Ti$_3$Ga (Pmmn), (001) slab, 10.2 Å slab by r2SCAN+rVV10+SOC => surface energy 2.15 J/m²
YPdZn (P31m), Hf dopant on an Y site (Hf$_{Y}$), substitution level 1/9 by r²SCAN => substitution energy 0.82 eV
MnPd12Au3 (P4/mmm), neutral Au vacancy (site 2 of 2), 32-atom cell, from the pure elements by r2SCAN+rVV10 (remark: doubtful: it includes the strain energy of another functional's geometry) => defect formation energy 1.79 eV
Ti$_3$Nb$_2$Al$_2$ (R$\bar{3}$m), (0001) slab, 20.0 Å slab by AM05 => work function 2.86 eV
CuHgO$_2$ (C2/m), (010) slab, 6.0 Å slab by PBEsol+DMFT => largest lasting moment of a d shell in the paramagnet 0.006 μB, largest instantaneous moment of a d shell 0.866 μB
Ca$_2$ZrO$_4$ (Pbam) by rigid-ion Morse (force field) => shear modulus (Hill average) 65.20 GPa, Young's modulus (Hill average) 168.3 GPa, Poisson's ratio (Hill average) 0.290, longitudinal speed of sound in a polycrystal 7.313 km/s, transverse speed of sound in a polycrystal 3.974 km/s, elastic Debye temperature 554.0 K
NiAg$_7$ (Fm$\bar{3}$m), Mg dopant on an Ag site (Mg$_{Ag}$) (next to 12 Ag), substitution level 1/28 by vdW-DF-cx => density of states within about 0.4 eV of the Fermi level 0.380 states/eV per atom
Hf$_{12}$NiPd$_{11}$Ga$_{12}$ (P3) by PBEsol => density of states within about 0.4 eV of the Fermi level 0.432 states/eV per atom
Ag$_5$Pb$_2$O$_6$ (P$\bar{3}$1m), neutral interstitial C atom (C$_{i}$), 26-atom supercell by HSE12 => density of states within about 0.4 eV of the Fermi level 0.069 states/eV per atom
InGa3N2As2 (R3m), O substituting for N (next to 4 Ga), 25% O by HSE06 (remark: doubtful) => net spin moment of the cell 0.125 μB, largest spin moment on one atom 0.030 μB
TaWReS6, Cl substituting for S (next to 1 Re and 2 W) in a sheet, 1 in 30 by r²SCAN => lattice constant a 3.213 Å, lattice constant b 16.63 Å, height between the outermost atoms 3.333 Å, mean distance from the doped site to its 3 nearest neighbours 2.562 Å, change in area per atom 0.335 %
L12 Pt$_3$In, Hg dopant on an In site (Hg$_{In}$), substitution level 1/8 by HSE06 => density of states within about 0.4 eV of the Fermi level 0.590 states/eV per atom
HfTaVC$_2$ (R3m), (11$\bar{2}$0) slab, 9.3 Å slab by r2SCAN+D3(BJ)-ATM => work function 3.29 eV
cubic Cs2WBr6 (Fm-3m), (111) slab, slab thickness = 18.3 Å by r²SCAN => mean distance to the nearest neighbour 2.813 Å, distance between the film's outermost nuclei 15.37 Å, shortest distance between two atoms 2.534 Å
LiBaSb (P6$_3$/mmc), neutral Ba-site vacancy (V$_{Ba}$), 24-atom supercell by r²SCAN => calculated widest gap near the Fermi level 1.034 eV, calculated gap between filled and empty levels 0.000 eV
Nb$_4$C$_2$SiGe (P$\bar{6}$m2), (11$\bar{2}$0) slab, 8.0 Å slab by r²SCAN => mean distance to the nearest neighbour 2.250 Å, distance between the film's outermost nuclei 6.686 Å, shortest distance between two atoms 2.070 Å
Sc$_2$Ga$_3$AlN$_6$ (Cmmm), (010) slab, 19.2 Å slab by sX-LDA => electron affinity 3.17 eV
C15 TiCo2 (Fd-3m), Be substituting for Co, 1 in 16 by HSE06 => density of states within about 0.4 eV of the Fermi level 0.839 states/eV per atom
RhCo3Pt (R3m), (11-20) surface, 3.9 Å film by PBEsol+DMFT => largest lasting moment of a d shell in the paramagnet 1.562 μB, largest instantaneous moment of a d shell 1.891 μB, mass enhancement of the quasiparticles 3.446
ZrRhP (Pnma), Fe substituting for Rh, 1 in 8 by LDA (remark: doubtful: it includes the strain energy of another functional's geometry) => substitution energy 0.56 eV
Pt2Ge (P31m), Na substituting for Ge (site 1 of 2), 1 in 9 by N12 => density of states within about 0.4 eV of the Fermi level 0.401 states/eV per atom
Ru$_4$Rh$_3$Ni (P$\bar{6}$m2) by PBEsol => bulk modulus 307 GPa
La$_2$RuPd (Fm$\bar{3}$m), (110) slab, 12.6 Å slab by PBEsol => density of states within about 0.2 eV of the Fermi level 0.767 states/eV per atom
MnCo$_3$Al$_2$ (P4/mmm), (101) slab, 10.7 Å slab by PBEsol => mean distance to the nearest neighbour 2.408 Å, distance between the film's outermost nuclei 9.687 Å, shortest distance between two atoms 2.378 Å
Hg$_2$Zn$_5$S$_6$Te (R3m), Br dopant on a S site (Br$_{S}$) (site 2 of 6), substitution level 1/18 by PBEsol => substitution energy 0.42 eV
Cu$_4$C$_4$N$_4$SeS$_3$ (Cm) by PBEsol => energy of formation 0.20 eV per atom
Pb$_7$F$_{12}$Cl$_2$ (P$\bar{6}$), neutral Pb-site vacancy (V$_{Pb}$) (next to 7 F), 42-atom supercell by HSE06 => mean outward shift of the defect site's first shell of neighbours 0.309 Å, largest shift of a host atom 0.651 Å
FeIr$_5$ (Cm), (010) slab, 5.4 Å slab by HSE12s => calculated band gap 0.00 eV
Ca$_2$Pd$_3$Au (R$\bar{3}$m), neutral interstitial C atom (C$_{i}$), 24-atom supercell, referenced to the pure elements by HSE06 (remark: doubtful: it includes the strain energy of another functional's geometry) => defect formation energy 2.55 eV
Ir$_2$S$_3$ (Pbcn), Pb dopant on an Ir site (Pb$_{Ir}$), substitution level 1/16 by SevenNet-l3i5+D3(BJ) (machine-learned potential) => substitution energy 1.98 eV
CaNi2P4 (Fddd), (100) surface, 3.8 Å film by PBEsol+DMFT => largest lasting moment of a d shell in the paramagnet 0.060 μB, largest instantaneous moment of a d shell 1.028 μB
Ca$_4$Au$_2$Ge (R$\bar{3}$m) by PET-OMat-S (machine-learned potential) => bulk modulus 39 GPa